Simulation summary

According to MACE-MPA-0 (machine-learned potential), TiCoAgAl [P4mm, tetragonal] has a min. optical phonon freq. at Γ (imag. as negative) of 95.32 cm-1. According to LAK, IrO2 [P42/mnm] has a density of states N(E) averaged over approximately EF ± 0.2 eV of 0.478 states/eV per atom. At the DFT-PBEsol level, KH₂PO₃S [Cm, monoclinic] shows a calculated E_gap of 4.63 eV. According to PW91, AlBN₂ [P6̄m2, hexagonal] (under an applied pressure of 6 GPa) has a direction-averaged hole mass mh (harmonic mean) of 1.748 m_e. At the DFT-r2SCAN level, SnF₂ [P4₂/mnm, tetragonal] shows a calculated direct band gap of 2.896 eV. According to PBE+D3(BJ), cubic SrF₂ (biaxially strained by +1.5% in the (001) plane) has an electron effective mass of 0.52 m_e. At the DFT-PBEsol level, In₄Ga₂P₃Sb₃ [Cm, monoclinic] (biaxially strained by -1.6% in the (001) plane) shows a calculated E_gap of 0.00 eV. At the PET-OMat-S (machine-learned potential) level, CaCu5-type YCu5 [P6/mmm] (-1% biaxial strain in the (0001) plane) shows a strain energy of 1.648 meV per atom and a mean in-plane stress (negative in compression) of -1.829 GPa.